According to DFT-LDA, the (001) surface of SiGe in C2/c (5.6 Å film, hydrogen-capped) (remark: doubtful: it includes the strain energy of another functional's geometry) has a surface energy referenced to the bulk and molecular H<sub>2</sub> of 0.142 J m-2.